r²SCAN+rVV10//rev-vdW-DF2 run on reaction Ni(Me-amd)* → Ni* + Me-amd* on Si-terminated NiSi2(111), Me-amd: N,N'-dimethylacetamidinate (remark: this method puts whole depositions too far uphill) finished: energy of reaction with all species adsorbed separately = 0.39 eV